[DFT-PBEsol] Ni6As2P [P-6]: formation energy from the elements = -0.3 eV atom⁻¹
[revTPSS] InAl2AsSb2 [Cm] (remark: doubtful: it includes the strain energy of another functional's geometry): formation energy from the elements = -0.1 eV atom⁻¹
[SevenNet-0+D3(BJ) (machine-learned potential)] Sb8Se3S9 [Pm]: formation energy from the elements = -0.4 eV atom⁻¹
[DFT-PBE] ordered Al0.75In1.25O3 [P1]: formation energy from the elements = -2.0 eV atom⁻¹